GGA-PBEsol run on Rh2Mn2Ca2AsP3 (C2, no. 5) (remark: doubtful: it relaxed to a cell whose proportions differ from the given one's by over 8%) finished: longitudinal acoustic velocity (polycrystalline average) = 5.930 km s⁻¹, transverse wave speed cT in a polycrystalline solid = 3.573 km s⁻¹, elastic Debye temperature θD = 472.1 K
MACE-MPA-0 (machine-learned potential) run on Nd3SiN (Pm-3m, no. 221) finished: longitudinal acoustic velocity (polycrystalline average) = 4.633 km s⁻¹, transverse wave speed cT in a polycrystalline solid = 2.510 km s⁻¹, elastic Debye temperature θD = 291.3 K